Calculated properties

DFT-PBEsol run on monoclinic ZrTiGeSi₃ (space group C2), (100)-oriented surface, 8.7 Å thick layer finished: WF = 4.10 eV
DFT-PBEsol run on monoclinic Cu₂CdSiSe₃Te (space group Cm), (010)-oriented surface, 12.3 Å thick layer finished: E_vac − E_CBM = 4.19 eV
r2SCAN+SOC run on orthorhombic BaCu₂P₄ (space group Fddd), (010)-oriented surface, 7.5 Å thick layer finished: calculated bandgap energy = 0.00 eV
DFT-r2SCAN run on trigonal In₅GaAs₄Sb₂ (space group P3m1), Sn replacing As (site 1 of 4), 1 out of 12 finished: unit-cell edge length a = 4.387 angstrom, c = 21.65 angstrom, average distance from the impurity site to the 4 nearest atoms = 2.761 angstrom, change in cell volume per atom = 1.136 %
DFT-HSE06 run on Sr2PtZn (space group P21/m) finished: D(E) averaged from about 0.2 eV below to about 0.2 eV above E_F = 0.437 states/eV per atom
DFT-HSE06 run on monoclinic K₄HClBr₂ (space group P2/m), Se replacing Cl, 1 out of 4 (remark: doubtful: differences from other cells or methods may come from unequal k-meshes, smearings or other settings) finished: maximum atom-resolved spin moment = 0.807 Bohr magnetons
optB88-vdW run on Hf3S2SeTe3 (space group Cm), neutral Te-on-S antisite (site 2 of 2), 27-atom cell finished: D(E) averaged from about 0.4 eV below to about 0.4 eV above E_F = 0.178 states/eV per atom
DFT-PBEsol run on Cd2Al8As7PS2 (space group Pm) finished: calculated bandgap energy = 1.42 eV